rock-salt lanthanum monotelluride (space group Fm-3m); r²SCAN; density: 6.46 g/cm³; energy above competing phases: -105 meV/atom; cohesive energy: 4.94 eV/atom; states at Fermi level: 0.71 per eV per atom; vs experiment: density 6.68 g/cm³ (cubic, theoretical density)
Cu1 S8 Sn4 (space group F-43m), (111)-oriented surface; r²SCAN; surface energy: 0.1 J/m2
Ni3Al4O9 (space group C2/m); HSE06; calculated band gap: 4.8 eV
Al3 O6 Ru1 (space group C2); r²SCAN; energy of formation: -2.7 eV/atom
Mg11 N4 P4 Zn1 (space group P1); derived from a search for surface states (r2SCAN) (remark: may differ on a face or cut of like energy); share of the crystal's semilocal gap that the face keeps: 86 %
Co1 Nd1 Si1 (space group P4/nmm); r2SCAN+rVV10; volume: 19 Å³/atom
N3 Si1 Zr4 (space group P6_3/mmc), (0001)-oriented surface; r²SCAN; surface energy: 2.3 J/m2
As1 Ge8 Te1 (space group Cmc2_1); r2SCAN+D4; barrier to sliding: 1.05 meV/Å²
F21 H16 In2 K1 Mg1 N4 Zn6 (space group C2), (401)-oriented surface; r²SCAN; surface energy: 0.5 J/m2
As2 Ni1 Pr1 Rh1 (space group P4/nmm), (103)-oriented surface; r²SCAN; surface energy: 1.1 J/m2
SrCaHf2O6 (space group Pmn21); r2SCAN+rVV10; energy above competing phases: 9 meV/atom
N1 O3 Ta1 Ti3 (space group P-62m), (20-21)-oriented surface; r²SCAN; surface energy: 2.0 J/m2
potassium iron(III) diphosphate (KFeP2O7) (space group P2_1/c); r2SCAN+U; net moment: 0.0 μB/atom
K1 Nb1 O2 (space group P6_3/mmc); HSE06; calculated band gap: 1.8 eV
Ge3 K1 Na2 S6 (space group P-1); HSE06; calculated band gap: 2.8 eV
La10 O21 Zn6 (space group P2_1); r2SCAN+U; calculated least direct gap: 1.80 eV
Ag8 Be1 F48 V7 (space group C2/m); r²SCAN (remark: the magnetic order is undecided); largest atomic moment: 0.33 μB; magnetisation: 0.04 T; size of the spin polarisation at Fermi level: 100 %; lead of parallel spins over the best other order: 1 meV per magnetic atom
Ba1 Sb4 Ti3 (space group Fmmm); r2SCAN+rVV10; density: 6.51 g/cm³; energy above competing phases: -47 meV/atom; cohesive energy: 4.31 eV/atom; states at Fermi level: 0.34 per eV per atom
Be1 O3 Sn1 (space group R-3c); r²SCAN; energy of formation: -2.2 eV/atom
Lu2 O15 Ti6 (space group Cmmm); HSE06; calculated band gap: 2.7 eV
Au1 B1 Ca1 F10 (space group P3); optB88-vdW; energy of formation: -2.3 eV/atom
Al1 Ca1 Mg1 N4 P1 (space group I-4); r²SCAN; energy of formation: -1.3 eV/atom
Cs2 Te2 Zn1 (space group Ibam); r2SCAN+rVV10; net moment: 0.0 μB/atom
Cd3 Hg1 Se3 Te1 (space group R3m); r2SCAN+rVV10; volume: 30 Å³/atom
C8 Mg3 Ti13 (space group Pm-3m); r²SCAN; shear modulus: 100 GPa; Young's modulus: 242 GPa
inverse perovskite Ba3SiO, (100)-oriented surface; r²SCAN; ionization energy: 1.7 eV
La2Ir2O7 (space group Imma); r²SCAN; volume: 13 Å³/atom
Cs2Mg2CdS4 (space group Ibam); r2SCAN+rVV10; volume: 28 Å³/atom
Ta8Mo4SbSe23 (space group Cm); r2SCAN+rVV10; shear modulus: 31 GPa; Young's modulus: 76 GPa
HgTe (space group Pnma); HSE06; calculated least direct gap: 1.40 eV; vs experiment: HgTe (F-43m): band gap 0.0 eV (300 K)
copper metagermanate (CuGeO3) (space group P2_1/m); HSE06, on the structure from r2SCAN+U+rVV10, of the electrons alone, at long wavelengths; refractive index in HSE06: 1.876; birefringence in HSE06: 0.237
ScHf3N (space group Pmn21); r²SCAN; energy of formation: -0.8 eV/atom